Simulation summary

At the PBEsol level, Heusler ScPd<sub>2</sub>Al shows a PBEsol (∂P/∂T)_V at 300 K of 5.83 MPa/K.